Na2HOBr (space group P21/m, monoclinic) by PBEsol => mean electron effective mass 0.35 m_e
(10-10) C14 Mn2Nb surface, slab thickness = 4.1 Å by PBEsol => mean distance to the nearest neighbour 2.420 Å, distance between the film's outermost nuclei 2.936 Å, shortest distance between two atoms 2.294 Å
PtSnTi2S8 (space group P3m1, trigonal), neutral point defect Pt(Ti) (site 1 of 2), 36-atom host supercell, chemical potentials taken from the elemental phases by r2SCAN (remark: doubtful: it includes the strain energy of another functional's geometry) => formation energy 3.6 eV
Pd4Fe (space group I4/m, tetragonal) by r2SCAN+rVV10 => calculated band gap 0.0 eV
(010) PtRh3Mn surface (space group P21/m, monoclinic), slab thickness = 5.7 Å by r2SCAN (remark: not the ground state; doubtful) => surface energy 2.3 J/m2
AlGaPSb (space group Pm) by vdW-DF-C09 => volume 25 Å³/atom
MgCdS2 (space group P-4m2), neutral Cd-on-S antisite, 32-atom cell by RS-DDH => calculated widest gap near the Fermi level 2.492 eV, calculated gap between filled and empty levels 1.169 eV
Lu2Te3 (space group R-3), neutral Cu interstitial, 30-atom cell by r2SCAN+rVV10 (remark: doubtful) => net spin moment of the cell 0.000 μB, largest spin moment on one atom 0.000 μB
UOTe (space group P4/nmm), neutral Te vacancy, 24-atom cell, from the pure elements by SevenNet-l3i5 (machine-learned potential) => formation energy 1.4 eV
NiBa3Sb2O9 (space group P-3m1, trigonal), neutral point defect Cu(i), cell size N_atoms = 30 by HSE06 => calculated widest gap near the Fermi level 0.450 eV, calculated gap between filled and empty levels 0.149 eV, net spin moment of the cell 3 μB, largest spin moment on one atom 1.744 μB
ordered GaTeBr0.5I0.5 (space group Cm, monoclinic), neutral point defect V(Br), cell size N_atoms = 36 by HSE06+D3(BJ) => calculated widest gap near the Fermi level 1.212 eV, calculated gap between filled and empty levels 1.212 eV, net spin moment of the cell 1 μB, largest spin moment on one atom 0.254 μB
Cu4PdTa (space group F-43m, cubic), neutral point defect V(Cu), cell size N_atoms = 24 by r2SCAN => density of states within about 0.4 eV of the Fermi level 0.424 states/eV per atom
Ag2GaBO4 (space group I-4), (100) surface, 7.3 Å film by HSE03 => ionization energy 5.9 eV
Ni5AsTe2, sheet by PBEsol => work function 4.1 eV
Na4FeO3 (space group Cc) by optB88-vdW => calculated widest gap near the Fermi level 0.593 eV, calculated gap between filled and empty levels 0.593 eV
Ni5ZrSc4 (space group P4/mmm, tetragonal) by r2SCAN => density of states within about 0.2 eV of the Fermi level 0.751 states/eV per atom